KMoO$_3$ (Pm$\bar{3}$m) (wavelength: 1064, thickness: 10) was studied in r2SCAN, where its yellowness b* equals 35, its chroma C* equals 77, its share of sunlight that a flat surface absorbs equals 36 %, its share of daylight that a film 10 nm thick passes equals 97 % and its width of the hyperbolic range of photon energy equals 0.00 eV.